First-principles data

formula  symmetry  system  method  theoretical bandgap [eV]
monoclinic CuC4N2H4Cl2  C2/m  2D sheet, N = 3 layers  HSE06+D3  2.93
CaSc4Zn5  P4/mmm  (110) surface, 9.5 Å film  HSE06 hybrid DFT  0.00
tetragonal Co4Pt  I4/m  -  HSE06 hybrid DFT  0.00
LiNbO3-type LiReO3(11-20)  -  10.1 Å thin film  HSE06 hybrid DFT  0.00